Calculated properties

Within r²SCAN, the (10-10) surface of Rb2SnF6 (P-3m1) (10.7 Å film) (remark: doubtful: it includes the strain energy of another functional's geometry) is found to have a surface energy γ of 0.21 J m⁻². The (110) face of elemental tantalum (Ta) (Im3̄m) (d_slab = 4.7 Å) was studied in EAM (force field), where its surface energy γ equals 1.95 J m⁻². Measurements on Ta (Im-3m) find a mean surface energy of 2.5 J/m² (at the melting point). The (110) surface of CsCl-type LiAg (Pm-3m) (11.2 Å film) was studied in revPBE (remark: doubtful: it includes the strain energy of another functional's geometry), where its surface energy γ equals 0.51 J m⁻². Within PET-MAD-S 1.6 (machine-learned potential), the (112̄0) face of Hg1 Se2 Zn1 (R3m) (d_slab = 10.4 Å) is found to have a surface energy γ of 0.26 J m⁻². The (10-10) surface of ScAlN2 (R-3m) (5.3 Å film) was studied in MS2 (remark: doubtful: it includes the strain energy of another functional's geometry), where its surface energy γ equals 2.76 J m⁻². Within PET-OMat-S (machine-learned potential), the (010) face of Al1 Mo2 N4 W1 (Cm) (d_slab = 4.6 Å) is found to have a surface energy γ of 1.22 J m⁻². The (112̄0) face of NiAs-type aluminium arsenide (d_slab = 7.5 Å) was studied in PET-OMat-S (machine-learned potential), where its surface energy γ equals 0.20 J m⁻². Within PET-OMAD-S (machine-learned potential), the (112̄0) face of Al4 Ga1 P5 (R3m) (d_slab = 5.8 Å) is found to have a surface energy γ of 1.04 J m⁻². The (001) surface of C49 HfSi2 (Cmcm) (9.1 Å film) was studied in GGA-PBEsol, where its surface energy γ equals 1.73 J m⁻². Within LAK, the (112̄0) face of Rb1 S2 Y1 (R3̄m) (d_slab = 6.1 Å) (remark: doubtful: it includes the strain energy of another functional's geometry) is found to have a surface energy γ of 0.80 J m⁻². Within PET-OMAD-S (machine-learned potential), the (111) face of wolfram (W) (d_slab = 6.4 Å) is found to have a surface energy γ of 3.83 J m⁻². Experimentally, W (Im-3m) has a mean surface energy of 2.9 J/m². Within GGA-PBEsol, the (100) surface of ZrTiO4 (Pmn21) (5.8 Å film) is found to have a surface energy γ of 0.37 J m⁻². Within vdW-DF-cx, the (112̄0) face of Mg1 S2 (R3̄m) (d_slab = 7.9 Å) (remark: doubtful: it includes the strain energy of another functional's geometry) is found to have a surface energy γ of 0.79 J m⁻². The (100) surface of ZrTiSi2 (Pmn21) (3.7 Å film) was studied in PET-OMAD-S (machine-learned potential), where its surface energy γ equals 2.09 J m⁻². Within RPBE, the (110) face of lead dichloride (PbCl₂) (Fm3̄m) (d_slab = 7.3 Å) (remark: doubtful: it includes the strain energy of another functional's geometry) is found to have a surface energy γ of 0.08 J m⁻². Within SevenNet-l3i5 (machine-learned potential), the (001) face of lutetium orthoniobate (LuNbO₄) (P2/c) (d_slab = 5.2 Å) is found to have a surface energy γ of 0.74 J m⁻². Within PW91, the (100) face of silver indium disulfide (AgInS₂) (Pna2₁) (d_slab = 10.5 Å) (remark: doubtful: it includes the strain energy of another functional's geometry) is found to have a surface energy γ of 0.34 J m⁻². Within revPBE, the (112̄0) face of lanthanum lutetium oxide (LaLuO₃) (P3m1) (d_slab = 7.5 Å) (remark: doubtful: it includes the strain energy of another functional's geometry) is found to have a surface energy γ of 0.97 J m⁻². The (100) surface of Ni2GaSb (Pmn21) (3.7 Å film) was studied in GGA-PBEsol, where its surface energy γ equals 1.22 J m⁻². Within PET-OMAD-S (machine-learned potential), the (001) face of In1 S2 Se2 Ta1 (P2₁/c) (d_slab = 6.3 Å) is found to have a surface energy γ of 0.32 J m⁻². The (0001) face of Nb3 Te4 (P6₃/m) (d_slab = 5.4 Å) was studied in r2SCAN+rVV10 (remark: doubtful: it includes the strain energy of another functional's geometry), where its surface energy γ equals 0.88 J m⁻². Within MACE-MPA-0 (machine-learned potential), the (10-10) surface of MgZnSe2 (R-3m) (5.5 Å film) is found to have a surface energy γ of 0.29 J m⁻². The (112̄0) face of lutecium (Lu) (P6₃/mmc) (d_slab = 8.6 Å) was studied in WC (remark: doubtful: it includes the strain energy of another functional's geometry), where its surface energy γ equals 1.40 J m⁻². Within GGA-PBEsol, the (110) face of Ge1 Pb1 (F4̄3m) (d_slab = 11.4 Å) (remark: doubtful: it includes the strain energy of another functional's geometry) is found to have a surface energy γ of 0.63 J m⁻².